First-principles data

crystal  space group  theory  remark  formation energy from the elements [eV atom⁻¹]
Sc₂NiAlO₆  #146  PBEsol  -  -2.71
Sr₂PtIn₃Ga₄  #115  r²SCAN+SOC  -  -0.49
ordered Ba₃Mg₀.₅Hg₀.₅  #139  PET-OMat-S (machine-learned potential)  -  -0.14
MgIn₂SnN₄  #25  BLYP  doubtful: it includes the strain energy of another functional's geometry  0.10
Pu₃Cd  #99  rMS-RPBEl  doubtful: it includes the strain energy of another functional's geometry  -0.16
HgSn₄Se₅  #166  PBEsol  -  -0.37
TaIr₂Co  #38  LDA  doubtful: it includes the strain energy of another functional's geometry  -0.54
Lu₂NO  #227  r2SCAN  -  -2.61